Computed values

Task: estimate the DD-r2SCAN result for an As-site vacancy next to Ga-site Be (V_As–Be_Ga) in GaAs (gallium(III) arsenide) (net spin moment: 0 μB for charge +2, 1 μB for charge +1) (remark: one charge is never the lowest (negative U); such values missed their lab check).
Answer: relaxation energy (charge +2, from the geometry of charge +1) 0.47 eV, Huang Rhys factor (charge +2, from the geometry of charge +1) 37, effective phonon energy (charge +2, along the +2/+1 configuration coordinate) 13 meV, relaxation energy (charge +1, from the geometry of charge +2) 0.36 eV, Huang Rhys factor (charge +1, from the geometry of charge +2) 30 and effective phonon energy (charge +1, along the +2/+1 configuration coordinate) 11 meV

Task: estimate the PBE0-D3(BJ)/SMD//B3LYP-D4 result for the reaction in which H2O2 keeps its own O–O bond while splitting the Hf–O bond of HfF3–OSi(OH)3 (a cluster model of hafnium silicate) in water (microsolvated by 3 extra waters, 1 mol/L etchant, metal binds the entering ligand first) (remark: this method missed its lab check; includes the metal's uptake of water; the metal may hold too few waters; forms with a further bridge, which can be much lower, were left out).
Answer: Gibbs energy of the second transition state relative to the separated reactants (2 H transfers, 25 °C) -30.7 kJ/mol and Gibbs energy of the third transition state relative to the separated reactants (Hf-O breaks, 25 °C) -20.6 kJ/mol

Task: estimate the r²SCAN result for a freestanding nanowire (growth direction [111], diameter 2.41 nm) of Al (aluminum) (Fm-3m) (199 atoms/cell, 300 K, I ∥ wire axis) (remark: not checked against measurements; the k-mesh may miscount a channel).
Answer: ballistic conductance 31.3 G₀, ballistic conductance per cross-sectional area 0.530 ×10¹⁵ S/m², ratio to the bulk's ballistic conductance per area 0.377 and ratio to the bulk's conductivity (at the same constant relaxation time) 0.214

Task: estimate the r2SCAN ΔSCF on r2SCAN+rVV10 geometries result for an N atom (in C12H29N3Ta; bonded to 2 C and Ta) of the adsorbed product of the step O-H* + Ta(NtBu)(NEt2)3 → O-Ta(NtBu)(NEt2)2* + HNEt2 on amorphous InGaZnO4 with a surface OH density of 6.9 nm⁻² (0.86 nm⁻² coverage) (remark: not checked against measurements; one small patch, and a learned potential made the glass; the surface is metastable, as it has a lower form; the product may have lower forms).
Answer: core-level N 1s binding-energy shift (relative to N bonded to 2 C and Ta in gaseous Ta(NtBu)(NEt2)3) -0.59 eV, initial-state part of the N 1s shift (relative to N bonded to 2 C and Ta in gaseous Ta(NtBu)(NEt2)3) 0.26 eV and final-state (screening) part of the N 1s shift (relative to N bonded to 2 C and Ta in gaseous Ta(NtBu)(NEt2)3) -0.85 eV

Task: estimate the harmonic transition-state theory on optB88-vdW//rev-vdW-DF2 result for the reaction Ir(EtCp)(chd)* → Ir(cyclo[CH2CHCHCHCHCH])(EtCp)* + H* on Ir(211) precovered with 7.7 NH per nm² (1.82 nm² cell, chd: 1,3-cyclohexadiene) (remark: the same calculation in rev-vdW-DF2 missed its lab check on clean surfaces' barriers; may be too fast, as any rise to the separated fragments isn't counted).
Answer: log10 of the reaction probability per collision from the gas (300 °C, if the layer doesn't block it) 0.0

Q: What does harmonic transition-state theory on rev-vdW-DF2 give for cleavage of Si2H6* to 2 SiH3* on Si-terminated NbSi2(10-12) at 3.9 N(CH3)2 nm⁻² precoverage (lateral cell area: 1.53 nm²) (remark: this method missed its lab check on clean surfaces' barriers; the layer rearranges into a higher form than its reference, and a lower one may exist; an earlier saddle may be higher)?
A: The log10 of the backward rate constant in s⁻¹ (300 °C, per site at unit coverages) is 6.0 and the log10 of the reaction probability per collision from the gas (300 °C, if the layer doesn't block it) is -3.7.

Q: What does HSE06 on r2SCAN geometries give for a Zn atom (neighbours O at 1.92, 1.97, 1.99 and 2.04 Å; nearest metal Ga at 2.87 Å; 5.03 Å from the defect) at an O vacancy holding one H (charge 0; as H on metal; the missing O was bonded to 1 Ga and 2 Zn; nearest metals Ga at 1.8 Å, Zn at 1.9 Å, Zn at 1.9 Å, Zn at 3.2 Å and Zn at 3.3 Å) in amorphous gallium zinc oxide with an atomic Ga:Zn ratio of 1:5 (remark: not checked against measurements; a learned potential made the glass; it may ionize in a larger cell; the isotropic part lacks core polarization; this form is never the stable one in HSE06)?
A: The isotropic ⁶⁷Zn hyperfine coupling is 15.1 MHz, the principal ⁶⁷Zn hyperfine value (smallest in size) is 14.5 MHz, the principal ⁶⁷Zn hyperfine value (middle in size) is 14.6 MHz and the principal ⁶⁷Zn hyperfine value (largest in size) is 16.3 MHz.

Q: What does HSE give for Bi on Si's site next to interstitial F in diamond cubic Si (Fd-3m) (net spin 0 μB at charge +2 and 1 μB at charge +1) (remark: one charge is never the lowest (negative U); the pair isn't bound at some charges; such values missed their lab check)?
A: The relaxation energy (charge +2, from the geometry of charge +1) is 0.19 eV, the Huang Rhys factor (charge +2, from the geometry of charge +1) is 8.0, the effective phonon energy (charge +2, along the +2/+1 configuration coordinate) is 24 meV, the effective phonon energy (charge +1, along the +2/+1 configuration coordinate) is 14 meV and the emission width at 0 K (hole capture at charge +1) is 0.18 eV.

Q: What does ωB97M-V//ωB97X-D3(BJ) give for the gas-phase dissociation InCl2(hmds)⁺ → InCl(hmds)⁺ + Cl (hmds: bis(trimethylsilyl)amido) (remark: not checked against measurements)?
A: The dissociation energy at 0 K is 2.21 eV.

Task: estimate the optB88-vdW//rev-vdW-DF2 result for the reaction C2H2* → 2 CH* on Al/Cu-terminated θ-CuAl2(101) (remark: not checked against measurements).
Answer: reaction energy (each species adsorbed separately) 0.76 eV

Task: estimate the r2SCAN with HSE06 band edges result for a Li interstitial defect (Li_i) in Al3 In1 P4 (P-43m) (ordered alloy, chemical potentials referenced to the elemental phases) (remark: a lower state may be missing; not checked against measurements).
Answer: formation energy with Fermi level in mid gap -0.56 eV and most stable charge with Fermi level in mid gap 1 e

Task: estimate the ωB97M-V//ωB97X-D3(BJ) result for the gas-phase dissociative ionization e⁻ + Zr(OMe)4(PH3) → Zr(OMe)4⁺ + PH3 + 2 e⁻ (remark: not checked against measurements).
Answer: thermochemical threshold energy at 0 K 9.07 eV